{"formula": "triclinic CsRbAgAuSSe", "sg": "P1", "xc": "r²SCAN", "energy of mixing from CsRbAg2SSe and CsRbAu2SSe in the Amm2 structure [meV/atom]": -10.60}